dissociation of adsorbed CH3CC into adsorbed CH2CC and H on Ru(10-15)
functional: r2SCAN+rVV10//rev-vdW-DF2
remark: the same calculation in rev-vdW-DF2 missed its lab check
forward activation barrier from the adsorbed reactant: 0.34 eV

dissociation of adsorbed C2H4 into adsorbed CH2CH and H on Mo(111)
functional: optB88-vdW//rev-vdW-DF2
remark: the same calculation in rev-vdW-DF2 missed its lab check
forward activation barrier from the adsorbed reactant: 0.74 eV
energy of the activated complex relative to the reactant in the gas phase: -0.75 eV